First-principles data

Q: What does r²SCAN+rVV10 give for hexagonal Sr3CrSbO3 (P63/m)?
A: The density is 4.87 g/cm³, the energy above competing phases is -23 meV/atom and the cohesive energy is 5.01 eV/atom.

Task: estimate the DFT-r2SCAN result for rhombohedral Pd5Ag2CdSn2 (R-3m).
Answer: energy of formation -0.36 eV per atom

Task: estimate the r²SCAN+rVV10 result for tetragonal YOBr (P4/nmm).
Answer: net moment 0.00 μB per atom

Task: estimate the DFT-r2SCAN result for rhombohedral MnMo2O7 (R-3).
Answer: energy of formation -2.09 eV per atom

Q: What does DFT-PBE give for hexagonal LuRuB4 (P-62m)?
A: The density is 8.66 g/cm³, the energy above competing phases is 239 meV/atom, the cohesive energy is 6.38 eV/atom and the states at Fermi level is 0.40 per eV per atom.

Task: estimate the HSE06 with spin-orbit coupling result for NaSrAgC4 (R3m).
Answer: calculated band gap 3.86 eV

Q: What does DFT-HSE06 give for monoclinic CrNbVO6 (Pc)?
A: The calculated least direct gap is 2.72 eV and the density is 5.15 g/cm³.

Q: What does a learned potential, harmonic, on a structure that the potential relaxed and DFT didn't give for orthorhombic Ag2BaO4 (Fmmm)?
A: The lowest optical phonon at Γ (negative if imaginary) by a learned potential is 82 cm⁻¹, the highest phonon at Γ without the LO shift by a learned potential is 609 cm⁻¹, the lowest phonon among the waves that double the cell (negative if imaginary) by a learned potential is 29 cm⁻¹, the most imaginary phonon (negative, or 0 if there is none) by a learned potential is 0 cm⁻¹, the top of the phonon spectrum by a learned potential is 696 cm⁻¹ and the mean phonon frequency by a learned potential is 308 cm⁻¹.

Q: What does r²SCAN+rVV10 give for O-form P2O5?
A: The density is 2.74 g/cm³, the energy above competing phases is 14 meV/atom and the cohesive energy is 5.20 eV/atom.
Experiment gives it a density of 2.72 g/cm³ (O-form, orthorhombic). Experiment gives P4O10 (phase not stated) a cohesive energy of 1612.8 kcal/mol (298 K, crystalline, thermochemical).

Q: What does DFT-r2SCAN give for tetragonal YMnSi (P4/nmm)?
A: The largest atomic moment is 3.59 μB, the magnetisation is 0.00 T, the size of the spin polarisation at Fermi level is 0.0 % and the lead of parallel spins over the best other order is -164 meV per magnetic atom.

Q: What does r²SCAN+rVV10 give for AcRhSi (P4/nmm)?
A: The net moment is 0.00 μB per atom.

Task: estimate the DFT-r2SCAN result for tetragonal YNiPtSi2 (P4/nmm).
Answer: calculated band gap 0.00 eV

Q: What does r²SCAN+D4 give for monoclinic (C4H6N2)Br2 (C2/m)?
A: The calculated band gap is 1.17 eV.

Q: What does r²SCAN+rVV10 give for hexagonal KNa3Sr2SnAs4 (P63cm)?
A: The density is 3.66 g/cm³ and the cohesive energy is 3.01 eV/atom.

Q: What does DFT-r2SCAN give for tetragonal PuOCl (P4/nmm)?
A: The density is 8.90 g/cm³, the energy above competing phases is -114 meV/atom and the cohesive energy is 5.59 eV/atom.
As measured, it has a density of 8.81 g/cm³ (tetragonal, PbFCl type).

Task: estimate the DFT-PBE result for CsCuHfS3 (Cmcm).
Answer: density 5.38 g/cm³, energy above competing phases -61 meV/atom and cohesive energy 4.59 eV/atom

Task: estimate the DFT-r2SCAN result for monoclinic AgAuCl4 (P21/c).
Answer: density 5.03 g/cm³, energy above competing phases 32 meV/atom and cohesive energy 2.39 eV/atom

Q: What does DFT-PBE give for orthorhombic LiMnVO4 (Cmcm)?
A: The largest atomic moment is 3.92 μB, the magnetisation is 0.00 T and the lead of parallel spins over the best other order is -39 meV per magnetic atom.

Q: What does DFT-r2SCAN give for Rb3Na2H5 (Immm)?
A: The energy of formation is -0.24 eV per atom.

Q: What does r²SCAN+rVV10 give for orthorhombic As2SeS2 (Cmc21)?
A: The energy of formation is -0.13 eV per atom.

Task: estimate the r²SCAN+U result for orthorhombic CsPdMoF6 (Imma).
Answer: volume 18.0 Å³ per atom

Q: What does DFT-HSE06 give for orthorhombic Ba2ZnSb2 (Ibam)?
A: The calculated least direct gap is 1.02 eV.

Q: What does DFT (LDA) give for triclinic IrSi5As3 (P1)?
A: The net moment is 0.00 μB per atom.

Task: estimate the r²SCAN+rVV10 result for tetragonal Cs5CrP2H2 (P42/m).
Answer: largest atomic moment 2.57 μB, magnetisation 0.10 T, size of the spin polarisation at Fermi level 100 % and lead of parallel spins over the best other order 6 meV per magnetic atom